First-principles data

tetragonal Os₅Ti₆Zn [P4/mmm] by r²SCAN → phonon-limited resistivity at 300 K along the most conductive direction (r2SCAN) 11.31 μΩ cm, maximum-to-minimum directional resistivity ratio from the r²SCAN functional 1.60, ρ_ph(77 K) from Ziman's formula with r2SCAN 1.39 μΩ cm, temperature coefficient of resistivity (TCR) due to electron-phonon scattering at 300 K, calculated with r2SCAN 0.391 % per K, Drude relaxation time at 300 K (r2SCAN) 50.8 fs, intraband plasma energy at the r2SCAN level 2.73 eV
monoclinic Al₆Ga₂GeSc₃ [C2/m] by r²SCAN → phonon-limited resistivity at 300 K along the most conductive direction (r2SCAN) 12.80 μΩ cm, maximum-to-minimum directional resistivity ratio from the r²SCAN functional 1.17, ρ_ph(77 K) from Ziman's formula with r2SCAN 1.62 μΩ cm, temperature coefficient of resistivity (TCR) due to electron-phonon scattering at 300 K, calculated with r2SCAN 0.384 % per K, Drude relaxation time at 300 K (r2SCAN) 11.6 fs, intraband plasma energy at the r2SCAN level 5.52 eV
cubic AsIr₂Li [Fm-3m] by r²SCAN → phonon-limited resistivity at 300 K along the most conductive direction (r2SCAN) 21.71 μΩ cm, maximum-to-minimum directional resistivity ratio from the r²SCAN functional 1.00, ρ_ph(77 K) from Ziman's formula with r2SCAN 3.82 μΩ cm, temperature coefficient of resistivity (TCR) due to electron-phonon scattering at 300 K, calculated with r2SCAN 0.358 % per K, Drude relaxation time at 300 K (r2SCAN) 29.2 fs, intraband plasma energy at the r2SCAN level 2.78 eV
monoclinic Co₂Sn₅ [C2/c] by r²SCAN → phonon-limited resistivity at 300 K along the most conductive direction (r2SCAN) 36.13 μΩ cm
trigonal B₄C₃HfTi₄ [P-3m1] by r²SCAN → phonon-limited resistivity at 300 K along the most conductive direction (r2SCAN) 8.35 μΩ cm, maximum-to-minimum directional resistivity ratio from the r²SCAN functional 1.09, ρ_ph(77 K) from Ziman's formula with r2SCAN 0.32 μΩ cm, temperature coefficient of resistivity (TCR) due to electron-phonon scattering at 300 K, calculated with r2SCAN 0.550 % per K, Drude relaxation time at 300 K (r2SCAN) 39.7 fs, intraband plasma energy at the r2SCAN level 3.74 eV
trigonal Mg₆Pd₃Sn [P-3m1] by r²SCAN → phonon-limited resistivity at 300 K along the most conductive direction (r2SCAN) 11.76 μΩ cm
Tm2RuIr3 [P63/mmc] by r²SCAN → phonon-limited resistivity at 300 K along the most conductive direction (r2SCAN) 28.93 μΩ cm
hexagonal AgZn₃ [P-6m2] by r²SCAN → phonon-limited resistivity at 300 K along the most conductive direction (r2SCAN) 5.76 μΩ cm, maximum-to-minimum directional resistivity ratio from the r²SCAN functional 1.17, ρ_ph(77 K) from Ziman's formula with r2SCAN 1.22 μΩ cm, temperature coefficient of resistivity (TCR) due to electron-phonon scattering at 300 K, calculated with r2SCAN 0.349 % per K, Drude relaxation time at 300 K (r2SCAN) 11.2 fs, intraband plasma energy at the r2SCAN level 8.27 eV
tetragonal In₄NSc₄ [P4/mmm] by r²SCAN → phonon-limited resistivity at 300 K along the most conductive direction (r2SCAN) 24.81 μΩ cm, maximum-to-minimum directional resistivity ratio from the r²SCAN functional 1.05, ρ_ph(77 K) from Ziman's formula with r2SCAN 3.93 μΩ cm, temperature coefficient of resistivity (TCR) due to electron-phonon scattering at 300 K, calculated with r2SCAN 0.366 % per K, Drude relaxation time at 300 K (r2SCAN) 20.0 fs, intraband plasma energy at the r2SCAN level 3.12 eV
orthorhombic Cu₅OsSc₆ [Immm] by r²SCAN → phonon-limited resistivity at 300 K along the most conductive direction (r2SCAN) 21.62 μΩ cm
Li2CuAl [F-43m] by r²SCAN → phonon-limited resistivity at 300 K along the most conductive direction (r2SCAN) 6.33 μΩ cm, maximum-to-minimum directional resistivity ratio from the r²SCAN functional 1.00, ρ_ph(77 K) from Ziman's formula with r2SCAN 0.73 μΩ cm, temperature coefficient of resistivity (TCR) due to electron-phonon scattering at 300 K, calculated with r2SCAN 0.397 % per K, Drude relaxation time at 300 K (r2SCAN) 12.3 fs, intraband plasma energy at the r2SCAN level 7.93 eV
NiAs-type PtSn [P6₃/mmc] by r²SCAN → phonon-limited resistivity at 300 K along the most conductive direction (r2SCAN) 6.17 μΩ cm, maximum-to-minimum directional resistivity ratio from the r²SCAN functional 2.28, ρ_ph(77 K) from Ziman's formula with r2SCAN 1.56 μΩ cm, temperature coefficient of resistivity (TCR) due to electron-phonon scattering at 300 K, calculated with r2SCAN 0.345 % per K, Drude relaxation time at 300 K (r2SCAN) 11.7 fs, intraband plasma energy at the r2SCAN level 7.44 eV
hexagonal CdHf₂N [P6₃/mmc] by r²SCAN → phonon-limited resistivity at 300 K along the most conductive direction (r2SCAN) 19.58 μΩ cm, maximum-to-minimum directional resistivity ratio from the r²SCAN functional 1.99, ρ_ph(77 K) from Ziman's formula with r2SCAN 3.85 μΩ cm, temperature coefficient of resistivity (TCR) due to electron-phonon scattering at 300 K, calculated with r2SCAN 0.380 % per K, Drude relaxation time at 300 K (r2SCAN) 12.3 fs, intraband plasma energy at the r2SCAN level 4.12 eV
hexagonal BBeNb [P6₃/mmc] by r²SCAN → phonon-limited resistivity at 300 K along the most conductive direction (r2SCAN) 11.62 μΩ cm, maximum-to-minimum directional resistivity ratio from the r²SCAN functional 1.00, ρ_ph(77 K) from Ziman's resistivity formula 0.79 μΩ cm, temperature coefficient of resistivity (TCR) due to electron-phonon scattering at 300 K, calculated with r2SCAN 0.482 % per K, Drude relaxation time at 300 K (r2SCAN) 49.1 fs, intraband plasma energy at the r2SCAN level 2.93 eV
orthorhombic CaMgSi₂Y [Pnma] by r²SCAN → phonon-limited resistivity at 300 K along the most conductive direction (r2SCAN) 36.51 μΩ cm, maximum-to-minimum directional resistivity ratio from the r²SCAN functional 2.18, ρ_ph(77 K) from Ziman's formula with r2SCAN 5.47 μΩ cm, temperature coefficient of resistivity (TCR) due to electron-phonon scattering at 300 K, calculated with r2SCAN 0.381 % per K, Drude relaxation time at 300 K (r2SCAN) 14.9 fs, intraband plasma energy at the r2SCAN level 2.68 eV
rhombohedral Cu₃Sn₄ [R-3m] by r²SCAN → phonon-limited resistivity at 300 K along the most conductive direction (r2SCAN) 8.55 μΩ cm, maximum-to-minimum directional resistivity ratio from the r²SCAN functional 1.14, ρ_ph(77 K) from Ziman's formula with r2SCAN 1.79 μΩ cm, temperature coefficient of resistivity (TCR) due to electron-phonon scattering at 300 K, calculated with r2SCAN 0.346 % per K, Drude relaxation time at 300 K (r2SCAN) 10.1 fs, intraband plasma energy at the r2SCAN level 7.37 eV
hexagonal B₅BeTi₃ [P-62m] by r²SCAN → phonon-limited resistivity at 300 K along the most conductive direction (r2SCAN) 6.93 μΩ cm, maximum-to-minimum directional resistivity ratio from the r²SCAN functional 1.61, ρ_ph(77 K) from Ziman's resistivity formula 0.23 μΩ cm, temperature coefficient of resistivity (TCR) due to electron-phonon scattering at 300 K, calculated with r2SCAN 0.534 % per K, Drude relaxation time at 300 K (r2SCAN) 29.7 fs, intraband plasma energy at the r2SCAN level 4.56 eV
tetragonal InLaTe [P4/nmm] by r²SCAN → phonon-limited resistivity at 300 K along the most conductive direction (r2SCAN) 57.70 μΩ cm, maximum-to-minimum directional resistivity ratio from the r²SCAN functional 1.39, ρ_ph(77 K) from Ziman's formula with r2SCAN 14.71 μΩ cm, temperature coefficient of resistivity (TCR) due to electron-phonon scattering at 300 K, calculated with r2SCAN 0.339 % per K, Drude relaxation time at 300 K (r2SCAN) 3.3 fs, intraband plasma energy at the r2SCAN level 4.85 eV
tetragonal Au₄Pt [I4/m] by r²SCAN → phonon-limited resistivity at 300 K along the most conductive direction (r2SCAN) 2.79 μΩ cm, maximum-to-minimum directional resistivity ratio from the r²SCAN functional 1.04, ρ_ph(77 K) from Ziman's formula with r2SCAN 0.60 μΩ cm, temperature coefficient of resistivity (TCR) due to electron-phonon scattering at 300 K, calculated with r2SCAN 0.343 % per K, Drude relaxation time at 300 K (r2SCAN) 32.0 fs, intraband plasma energy at the r2SCAN level 7.36 eV
α-Si₄Zr₅ by r²SCAN → phonon-limited resistivity at 300 K along the most conductive direction (r2SCAN) 67.38 μΩ cm
trigonal B₃BeNbZr [P3m1] by r²SCAN → phonon-limited resistivity at 300 K along the most conductive direction (r2SCAN) 10.70 μΩ cm, maximum-to-minimum directional resistivity ratio from the r²SCAN functional 1.51, ρ_ph(77 K) from Ziman's formula with r2SCAN 0.66 μΩ cm, temperature coefficient of resistivity (TCR) due to electron-phonon scattering at 300 K, calculated with r2SCAN 0.509 % per K, Drude relaxation time at 300 K (r2SCAN) 42.9 fs, intraband plasma energy at the r2SCAN level 3.08 eV
orthorhombic C₂CoNd [Amm2] by r²SCAN → phonon-limited resistivity at 300 K along the most conductive direction (r2SCAN) 59.70 μΩ cm, maximum-to-minimum directional resistivity ratio from the r²SCAN functional 1.19, ρ_ph(77 K) from Ziman's formula with r2SCAN 6.21 μΩ cm, temperature coefficient of the phonon-limited resistivity at 300 K 0.435 % per K, Drude relaxation time at 300 K (r2SCAN) 18.0 fs, intraband plasma energy at the r2SCAN level 2.06 eV
tetragonal N₄RuSc₆ [I4/mmm] by r²SCAN → phonon-limited resistivity at 300 K along the most conductive direction (r2SCAN) 16.30 μΩ cm, maximum-to-minimum directional resistivity ratio from the r²SCAN functional 26.97, ρ_ph(77 K) from Ziman's formula with r2SCAN 1.78 μΩ cm, temperature coefficient of resistivity (TCR) due to electron-phonon scattering at 300 K, calculated with r2SCAN 0.453 % per K, Drude relaxation time at 300 K 23.3 fs, intraband plasma energy at the r2SCAN level 2.96 eV
hexagonal ErHgSn [P6₃/mmc] by r²SCAN → phonon-limited resistivity at 300 K along the most conductive direction (r2SCAN) 57.63 μΩ cm, maximum-to-minimum directional resistivity ratio from the r²SCAN functional 1.36, ρ_ph(77 K) from Ziman's formula with r2SCAN 13.77 μΩ cm, temperature coefficient of resistivity (TCR) due to electron-phonon scattering at 300 K, calculated with r2SCAN 0.342 % per K, Drude relaxation time at 300 K 28.2 fs, intraband plasma energy at the r2SCAN level 1.66 eV
trigonal AlGaZn [P3m1] by r²SCAN → phonon-limited resistivity at 300 K along the most conductive direction (r2SCAN) 5.81 μΩ cm, maximum-to-minimum directional resistivity ratio from the r²SCAN functional 1.13, ρ_ph(77 K) from Ziman's formula with r2SCAN 1.19 μΩ cm, temperature coefficient of resistivity (TCR) due to electron-phonon scattering at 300 K, calculated with r2SCAN 0.353 % per K, Drude relaxation time at 300 K (r2SCAN) 5.9 fs, intraband plasma energy at the r2SCAN level 11.50 eV
tetragonal DyMg₂Rh₃ [I4/mmm] by r²SCAN → phonon-limited resistivity at 300 K along the most conductive direction (r2SCAN) 7.61 μΩ cm, maximum-to-minimum directional resistivity ratio from the r²SCAN functional 1.77, ρ_ph(77 K) from Ziman's resistivity formula 1.58 μΩ cm, temperature coefficient of resistivity (TCR) due to electron-phonon scattering at 300 K, calculated with r2SCAN 0.355 % per K, Drude relaxation time at 300 K (r2SCAN) 25.0 fs, intraband plasma energy at the r2SCAN level 4.69 eV
hexagonal InNSc₂ [P6₃/mmc] by r²SCAN → phonon-limited resistivity at 300 K along the most conductive direction (r2SCAN) 15.89 μΩ cm, maximum-to-minimum directional resistivity ratio from the r²SCAN functional 4.97, ρ_ph(77 K) from Ziman's formula with r2SCAN 2.80 μΩ cm, temperature coefficient of resistivity (TCR) due to electron-phonon scattering at 300 K, calculated with r2SCAN 0.396 % per K, Drude relaxation time at 300 K (r2SCAN) 12.1 fs, intraband plasma energy at the r2SCAN level 4.32 eV
rhombohedral BiCsTe₄Y₄ [R-3m] by r²SCAN → phonon-limited resistivity at 300 K along the most conductive direction (r2SCAN) 43.25 μΩ cm, maximum-to-minimum directional resistivity ratio from the r²SCAN functional 20.72, ρ_ph(77 K) from Ziman's formula with r2SCAN 12.68 μΩ cm, temperature coefficient of resistivity (TCR) due to electron-phonon scattering at 300 K, calculated with r2SCAN 0.346 % per K, Drude relaxation time at 300 K (r2SCAN) 9.0 fs, intraband plasma energy at the r2SCAN level 2.94 eV
monoclinic C₂Mo₃ [C2/m] by r²SCAN → phonon-limited resistivity at 300 K along the most conductive direction (r2SCAN) 81.11 μΩ cm, maximum-to-minimum directional resistivity ratio from the r²SCAN functional 1.62, ρ_ph(77 K) from Ziman's formula with r2SCAN 14.37 μΩ cm, temperature coefficient of resistivity (TCR) due to electron-phonon scattering at 300 K, calculated with r2SCAN 0.381 % per K, Drude relaxation time at 300 K (r2SCAN) 3.5 fs, intraband plasma energy at the r2SCAN level 3.80 eV
tetragonal Au₄BaCu₉ [I4/mcm] by r²SCAN → phonon-limited resistivity at 300 K along the most conductive direction (r2SCAN) 10.85 μΩ cm, maximum-to-minimum directional resistivity ratio from the r²SCAN functional 1.27, ρ_ph(77 K) from Ziman's formula with r2SCAN 2.18 μΩ cm, temperature coefficient of resistivity (TCR) due to electron-phonon scattering at 300 K, calculated with r2SCAN 0.351 % per K, Drude relaxation time at 300 K (r2SCAN) 21.6 fs, intraband plasma energy at the r2SCAN level 4.41 eV
orthorhombic Al₉Co₂Sr [Cmc2₁] by r²SCAN → phonon-limited resistivity at 300 K along the most conductive direction (r2SCAN) 91.99 μΩ cm
cubic Al₂LiPt [Fm-3m] by r²SCAN → phonon-limited resistivity at 300 K along the most conductive direction (r2SCAN) 6.30 μΩ cm, maximum-to-minimum directional resistivity ratio from the r²SCAN functional 1.00, ρ_ph(77 K) from Ziman's formula with r2SCAN 0.78 μΩ cm, temperature coefficient of the phonon-limited resistivity at 300 K 0.398 % per K, Drude relaxation time at 300 K (r2SCAN) 15.2 fs, intraband plasma energy at the r2SCAN level 7.15 eV